First-principles data

With r2SCAN meta-GGA, we obtain for an Al dopant on a Zn site (Al_Zn) in IGZO (InGaZnO4) (space group #10) (net charge +1, row-wise ordering of Ga and Zn atoms) a Bader charge on a single O atom at 4.0 Å from the defect centre of -1.30 e.